monoclinic calcium zinc cadmium oxide (Ca10ZnCdO12) [#12] was studied in DFT (r2SCAN), where its mean Zn–neighbor distance (6 nearest neighbors) equals 2.307 Å and its mean Cd–neighbor distance (6 nearest neighbors) equals 2.394 Å.
orthorhombic MnFePdNi3Pt2 [#38] was studied in DFT-PBE, where its total magnetic moment per atom equals 1.2 μB per atom.
A neutral selenium vacancy (site 7 of 7) in monoclinic Sn4Ge4Se7Te [#6] (32-atom host supercell) was studied in rVV10, where its avg. 1NN radial relaxation around the defect (+ outward, − inward) equals -0.123 Å and its maximum change in position of a host atom equals 0.795 Å.
Within r2SCAN+D3(BJ)-ATM, the (010) surface of Al2Cu [Cmcm] (17.5 Å film) is found to have an electronic DOS in a window of about ±0.2 eV centered on the Fermi energy of 0.333 states/eV per atom.
Sn3CSi20 [P3m1] was studied in GFN1-xTB (tight binding), where its volume per atom equals 22 Å³ per atom.
Within HSE06+D3(BJ)-ATM, the (11-20) surface plane of rhombohedral indium gallium phosphide (In4GaP5) [#160] (slab thickness = 6.1 Å) is found to have an ionization energy of 5.7 eV.
A (110) slab of indium antimonide (InSb) (with a thickness of about 9 Å) was studied in PBE0@PBE, where its calculated band gap equals 1.9 eV.
Neutral interstitial boron in rhombohedral B2NP [#160] (28-atom simulation cell, with respect to the elemental phases) was studied in PET-OMat-S (machine-learned potential), where its energy of formation equals 2.1 eV.
The (10-10) surface plane of hexagonal potassium tin arsenide (KSnAs) [#186] (slab thickness = 14.2 Å) was studied in DFT-PBEsol, where its WF equals 3.5 eV.
Within DFT-PBEsol, Hf2SiSn [P21/m] is found to have a frequency of the lowest Γ-point optical mode (negative values denote imaginary frequencies) of 83.40 cm-1.
hexagonal Sc2H3P3O9 [#176] was studied in DFT (r2SCAN), where its calculated maximum bandgap in the neighbourhood of the Fermi energy equals 5.230 eV and its calculated HOMO-LUMO energy gap ΔEHL equals 5.230 eV.
Within DFT-PBEsol, a (11-20)-oriented rhombohedral Zn2STe surface [#160] (slab thickness = 6.1 Å) is found to have a mean nearest-neighbor separation of 2.352 Å, a film thickness measured between the outermost atomic centers of 4.689 Å and a minimum interatomic distance of 2.249 Å.
Si was studied in DFT-PBEsol, where its calculated band gap equals 0.5 eV. Experiment gives it a band gap of 1.12 eV (298 K).
Within DFT (LDA), a platinum-for-nickel substitution in tetragonal NiCuAl2 intermetallic [#123] (dopant: Pt, 25%) is found to have an electronic DOS in a window of about ±0.4 eV centered on the Fermi energy of 0.256 states/eV per atom.
Within SevenNet-l3i5 (machine-learned potential), the (001) surface of HfZr2N3 [Immm] (9.7 Å film) is found to have a surface energy of 2.1 J/m^2.
Within MS2, a germanium-for-arsenic substitution (4-fold site) in rhombohedral iron nickel arsenide (FeNiAs4) [#166] (site fraction 1/16) is found to have an electronic DOS in a window of about ±0.4 eV centered on the Fermi energy of 0.473 states/eV per atom.